r2SCAN+rVV10 gives YCuSe₂(001) in P2/m a surface energy of 0.4 J/m².
PBE-D3 predicts that CH3Si[N(CH3)2]3 at T = 200 °C has a saddle energy on oxide of 0.34 eV, a reaction energy on oxide of -0.74 eV and a log10 of the selectivity for oxide of 8.54.
r2SCAN+rVV10 gives Cs₂YbI₂Br₂ in I4/mmm an energy of formation of -2.0 eV per atom.
r2SCAN+rVV10 gives ThPt₅ in P6/mmm a calculated band gap of 0.0 eV. When ThPt5 (phase not stated) is measured, the band gap is 0 eV (a metal, no gap).
r2SCAN predicts that K₂Pd₃As in R3̄m has an energy of formation of -0.3 eV per atom.
PBE gives LiLaSn in F4̄3m an energy of formation of -0.5 eV per atom.
r2SCAN gives HoOsSi in Pnma (remark: 4f moments left out) a net moment of 0.0 μB per atom.
HSE06 predicts that LiCaH₃ in I4/mcm has a calculated band gap of 2.4 eV.
r2SCAN predicts that the (011) surface of Na2PtO2 in Immm has an ionization potential of 2.2 eV.
PBEsol predicts that Os₃IrB₄ in Fmm2 has a calculated band gap of 0.0 eV.
r2SCAN gives GaSe:P ([P] = 10^15.3 cm⁻³, growth temperature 600 °C, anion share 0) a log10 of the holes per cm³ of 15.10, an acceptor level of 0.193 eV, a log10 of the compensating charge per cm³ of 14.24, a log10 of the solubility per cm³ of 16.98 and a supersaturation of -0.416 eV.
r2SCAN predicts that CaPtCd in Pnma has a volume of 22 Å³ per atom.